Simulation summary

We ran PBEsol on HSE06 geometries on interstitial Si next to Ge at a substitutional site in silicon-I (charge -1, spin 1/2, about Cs symmetry, nucleus: Si with 4 Si at 2.35 to 2.47 Å and 1 Ge at 2.53 Å, 2.53 Å from the atom with the most spin, mean of 2 alike) (remark: probably depends on the cell's size; sensitive to the k-mesh) and found that its spin density integrated over the atom's Voronoi cell is 0.020 electrons.